Calculations on Hg₄Be₃Se₂Te₅ [No. 160] with PBEsol yield a calculated band gap of 0.00 eV.
Calculations on Cd₄Ag₄Bi₃Sb [No. 107] (at the lattice parameters of Mg₄Ag₄Bi₃Sb) with HISS yield a calculated band gap of 0.00 eV.
Calculations on B₇NP₆ [No. 119] ((001) in-plane biaxial strain of +1.5%) with r2SCAN yield a calculated band gap of 0.78 eV.
Calculations on Gd₂InO₂ [No. 139] with WC yield a calculated band gap of 0.00 eV.